Simulation summary

With r2SCAN meta-GGA, we obtain for monoclinic H8Mn3P2O12 (P21/c, No. 14) (remark: not the ground state) a theoretical E_gap of 2.97 eV.